Calculated properties

Formula  Space group  Method  Lowest Γ-point phonon frequency excluding acoustic modes (imaginary reported as negative) [cm⁻¹]
Ti4CoCu3  I4mm  EAM (force field)  76.65
Na2Li2SrP2  R-3m  DFT-PBEsol  105.1
Bi3AsSe3  P2_1/m  MACE-MPA-0+D3(BJ) (machine-learned potential)  21.17
Nb2Mo3  C2/m  PET-OMat-S (machine-learned potential)  148.9
RbLi2YCl6  R-3  MACE-MPA-0 (machine-learned potential)  43.77
IrRhCoNi  R3m  MACE-MPA-0 (machine-learned potential)  84.60
Mg3La3PdIn2  P-62m  MACE-MPA-0 (machine-learned potential)  66.12
CoPt2Cu  I4/mmm  DFT-PBEsol  108.9
MgAl2GeN4  I-42m  PET-OMat-S (machine-learned potential)  277.5
CoPt5Cu4  P4/mmm  DFT-PBEsol  43.62
BaMg3Ga2  C2/m  MACE-MPA-0 (machine-learned potential)  57.89
Pd4In3Al  P4/mmm  SevenNet-0 (machine-learned potential)  41.34
CaCu2GeS4  I-42m  PET-OMat-S+D3(BJ) (machine-learned potential)  58.51
TiTa2W2Mo4  C2/m  EAM (force field)  99.78
WPd4Au  Pmmm  DFT-PBEsol  67.40
Y3Pt2Si3  Cmcm  MACE-MPA-0 (machine-learned potential)  48.04